Calculated properties

Compound & Symmetry & System & Functional & Remark & ΔE$_{sub}$ [eV] \\
\hline
ZrNbNO3 & P21 & Hf substituting for Zr, 1 in 4 & r²SCAN & - & -0.2 \\
Mg$_3$Cd$_2$HgS$_6$ & P3m1, trigonal & $\mathrm{Li_{Hg}}$, 1 in 4 & HSE06 & doubtful: it includes the strain energy of another functional's geometry & -0.5 \\
pyrite-type PdN$_2$ & - & $\mathrm{Br_{N}}$, 1 in 32 & LDA & doubtful: it includes the strain energy of another functional's geometry & 3.5 \\
kagome metal KV$_3$Sb$_5$ & - & $\mathrm{Ga_{Sb}}$ (6-fold site), 1 in 15 & OFR2 & - & -0.1 \\
GeCu$_2$O$_4$ & Fddd, orthorhombic & $\mathrm{W_{Cu}}$, 1 in 8 & r²SCAN & - & -0.8 \\
SbTeSe & C2/m, monoclinic & $\mathrm{Pb_{Sb}}$, 1 in 12 & LDA & doubtful: it includes the strain energy of another functional's geometry & 0.0 \\
Mn$_4$Ir$_7$Ge$_6$ & Im-3m, cubic & $\mathrm{Ag_{Ir}}$ (6-fold site), 1 in 14 & r²SCAN & not the ground state & 2.5 \\
Te & Pm-3m, cubic & $\mathrm{In_{Te}}$, 1 in 64 & PBEsol+D3(BJ) & doubtful: it includes the strain energy of another functional's geometry & -0.4 \\
TaRhCo$_4$ & F-43m, cubic & $\mathrm{Mo_{Ta}}$, 1 in 4 & MACE-MPA-0 (machine-learned potential) & - & 1.1 \\
AgCu2PS4 & Pmn21 & Br substituting for S (site 1 of 3), 1 in 16 & mBEEF & doubtful: it includes the strain energy of another functional's geometry & 0.9 \\
ZnAl$_5$S$_8$ & F-43m, cubic & $\mathrm{Se_{S}}$ (next to 3 Al and 1 Zn), 1 in 32 & r²SCAN+SOC & - & 0.6 \\
YPd$_3$Ga$_4$ & P4/mmm, tetragonal & $\mathrm{Zn_{Ga}}$, 1 in 16 & HSE06 & - & 0.3 \\